| Crystal | Space group | Case | Method | Remark | Result |
|---|---|---|---|---|---|
| cubic Al (aluminum) | Fm-3m, #225 | [010] step on the (100) surface, vicinal model: unreconstructed (401), single-height steps, terrace width = 8.0 Å | LDA on rescaled PBEsol geometries | rough, as it depends on the slab's thickness; such dipoles came out smaller than the few measured ones | step dipole moment per period (positive if it lowers the work function) 0.047 D |
| the gas-phase ion-pair formation e⁻ + AlMe(OH)2 → Al(OH)2⁺ + CH3⁻ + e⁻ | - | - | ωB97M-V//ωB97X-D3(BJ) | not checked against measurements; a structure keeps a stray imaginary mode | thermochemical threshold energy at 0 K 10.79 eV |
| bare Cu(111) | - | RuO4 adsorbed on a full inhibitor layer of 1-hexyne (bound by BuCCH → C6H9* + ½ H2; 6.1 per nm²), less one molecule per cell,, 1.48 nm² cell, gas at 10 Pa | transition-state theory on rev-vdW-DF2//r2SCAN+rVV10 | not checked against measurements; the inhibitors move aside, over an unknown barrier; with estimated vibrations | log10 of the equilibrium fractional coverage by the intact molecule, ignoring reactions (250 °C) 0.0 |
| SiBrCl2 adsorbed on the (010) surface of ScSi with mixed Sc/Si termination (lattice parameters c < a < b) | - | - | optB88-vdW//rev-vdW-DF2 | the same calculation in rev-vdW-DF2 missed its lab check; the program warned about an electronic state; some starts fell apart, so it may be short-lived | formation energy (against HCl(g), SiH4(g), HBr(g) and H2(g)) -5.04 eV |
| disordered RuO2 layer on Ru(0001), with 3.8 OH per nm² (a model of ruthenium's native oxide) | - | reaction Ru(tmm)(CO)3 → Ru(tmm)(CO)2* + CO (Ru(tmm)(CO)3 = tricarbonyl(trimethylenemethane)ruthenium) at a full inhibitor layer of bis(dimethylamino)dimethylsilane (bound by SiMe2(NMe2)2 + H* → SiC4H12N* + C2H7N; 1.9 per nm²), less one molecule per cell,, 1.57 nm² cell | optB88-vdW//r2SCAN+rVV10 | not checked against measurements; its electronic state is in doubt; one patch of a glass that a learned potential made | reaction energy (from the separated reactants to the adsorbed products) -0.23 eV; reaction energy (from the separated reactants to the separated products) 0.13 eV |
| the aqueous cleavage of the Si-Si bond of Si(SiH3)3-SiH3 (a cluster model of silicon) by F⁻ | - | 3 further explicit waters, etchant at 1 mol/L, direct path with no adduct | ωB97M-V/SMD//B3LYP-D4 | this method missed its lab check | gas-phase electronic part of the Gibbs energy barrier at 25 °C -13.5 kJ/mol; continuum solvation part of the Gibbs energy barrier at 25 °C 82.6 kJ/mol; zero-point part of the Gibbs energy barrier at 25 °C 2.8 kJ/mol; thermal enthalpy part of the Gibbs energy barrier at 25 °C 0.3 kJ/mol; entropic (-TΔS) part of the Gibbs energy barrier at 25 °C 56.5 kJ/mol |
| the reaction NH3* + O* → NH2* + OH* on Si-terminated CoSi2(111) | - | - | harmonic transition-state theory on rev-vdW-DF2 | this method missed its lab check on barriers | log10 of the backward rate constant in s⁻¹ (300 °C, per site at unit coverages) 7.9 |
| the reaction cyclo[CH2CH2CH2CH2CHCH]* → cyclo[CH2CH2CH2CHCHCH]* + H* on Mo(110) | - | - | optB88-vdW//rev-vdW-DF2 | the same calculation in rev-vdW-DF2 missed its lab check | activation barrier from the adsorbed reactant 0.24 eV; energy of the transition state relative to the gas-phase reactant -1.38 eV |
| low-density amorphous InGaZnO4 (5.53 g/cm³) | - | In atom (bonded to 6 O at 2.12 to 2.29 Å), pristine, quenched model 1 | LAK on r2SCAN geometries | such values missed their lab check, which had only other elements; a learned potential made the glass | quadrupole coupling C_Q of ¹¹⁵In 194 MHz |
| gaseous RhCl(PF3)2 | - | name: chlorobis(trifluorophosphine)rhodium | ωB97X-D3(BJ) | - | Hirshfeld charge on the Rh atom 0.13 e; Hirshfeld charge on the Cl atom -0.31 e; least positive Hirshfeld charge on one trifluorophosphine ligand 0.04 e; most positive Hirshfeld charge on one trifluorophosphine ligand 0.13 e |
| one Co atom on free-standing monolayer 1H-WS2 with O in place of one S of the upper face | - | - | r2SCAN+rVV10 | this method missed its lab check | binding energy (at its deepest site, against the free atom, positive if bound) 2.14 eV; energy relative to the free atom (at the transition state for passing through) 1.67 eV; energy relative to bulk Co (at its deepest site) 2.76 eV; energy relative to bulk Co (at the transition state for passing through) 6.56 eV; energy relative to an adatom on the pristine sheet (at its deepest site) 0.01 eV; energy relative to an adatom on the pristine sheet (at the transition state for passing through) 3.81 eV |
| α-cristobalite SiO2(101) slab terminated by 4.9 single Si–OH groups per nm² of surface | - | etch step (*O)3Si(CF3) + HCl(g) → (*O)2SiCl(CF3) + *OH (HCl breaking the Si-O back bond), 1.63 nm² surface cell | r2SCAN+rVV10 | - | Si-Cl distance at the transition state (a bond that the reaction forms) 2.86 Å; O-H distance at the transition state (a bond that the reaction forms) 1.07 Å; Cl-H distance at the transition state (a bond that the reaction breaks) 1.77 Å; Si-O distance at the transition state (a bond that the reaction breaks) 1.77 Å |
| BH2 adsorbed on the Rh(111) surface precovered with 4.0 × 10^14 Cl atoms/cm² | - | surface cell area 1.01 nm² | r2SCAN+rVV10//rev-vdW-DF2 | the same calculation in rev-vdW-DF2 missed its lab check on clean surfaces; the slab's lower magnetic state isn't used | formation energy (against BH3(g) and H2(g)) -2.28 eV; change in adsorption energy from the clean surface (positive if weaker) 0.25 eV |
| monoclinic ZrO2 | P21/c | F on O's site, charge 0, spin 1/2, on the O site with 3 Zr at a mean 2.09 Å, about C1 symmetry, nucleus: Zr with 7 O at 2.06 to 2.29 Å, 5.73 Å from the atom with the most spin | HSE06 | hardly checked against measurements for such a metal; much of the isotropic part may be the PAW potential's error; the isotropic part is numerically unsure by about 3 MHz; the orbital term is left out, and may be large; the isotropic part lacks core polarization | isotropic ⁹¹Zr hyperfine coupling a -6.82 MHz |
| anatase-structured TiO2–SiO2 ordered as a (100) superlattice | - | 1 and 1 cation planes in turn, stress-free, space group P21/m, the ideal anatase cell's axes | r2SCAN+rVV10 | not checked against measurements | lattice constant a 3.592 Å; lattice constant b 3.519 Å; lattice constant c 9.322 Å; volume per formula unit 29.36 Å³; largest deviation of a cell angle from 90° 4.4 degrees |
| an isolated pair of neutral Si and W atoms | - | lowest electronic state found, positive if the W end is positive | scalar-relativistic r2SCAN | - | dipole moment (1.2 Å apart) 1.82 D; dipole moment (1.3 Å apart) -1.14 D; dipole moment (1.4 Å apart) -0.28 D; dipole moment (1.5 Å apart) 0.35 D; dipole moment (1.6 Å apart) 0.82 D; dipole moment (1.8 Å apart) 1.50 D |